According to GGA-PBE, rhombohedral ZrTaC2 (10-10) (space group R-3m) (d_slab = 4.6 Å) has a workfunction of 4.19 eV.
According to LDA, a sheet of NbSnSeS3 (space group Pm) (2 layers) has a workfunction of 5.78 eV.